{"compound": "AuAsO4", "space_group": "C2/c, #15", "system": "Ce-on-Au substitution", "method": "r2SCAN with HSE06 band edges", "remark": "further charges may be stable", "number of unpaired electrons per defect of charge +1": 0.00, "number of unpaired electrons per defect of charge 0": 1, "number of unpaired electrons per defect of charge -2": 1}